## Pt₃Ag₅ (R3̄m, No. 166)
HSE06 results
remark: doubtful
density of states within about 0.2 eV of the Fermi level: 0.281 states/eV per atom

## BaSrTi2O6 (P4/mmm), -0.8% biaxial strain in the (001) plane
PBEsol results
energy relative to the unstrained cell: 2.048 meV/atom
mean in-plane stress, positive in tension: -3.108 GPa